Computed values

Task: estimate the r²SCAN result for an O atom (bonded to 2 In and 2 Ga; 2.72 Å from the defect) at an O vacancy (charge 0; the missing O was bonded to 1 In and 2 Ga; nearest metals Ga at 1.6 Å, In at 1.9 Å, Ga at 2.4 Å, Zn at 2.8 Å and In at 3.6 Å) in a-In–Ga–Zn–O with cation ratio In:Ga:Zn = 1:2:1 (remark: not checked against measurements; a learned potential made the glass; with the core hole its sign may differ).
Answer: initial-state ΔBE(O 1s) vs. the O mean in the defect-free film 0.18 eV and initial-state O 1s core-level shift (CLS) from the same atom's binding energy in the pristine structure -0.11 eV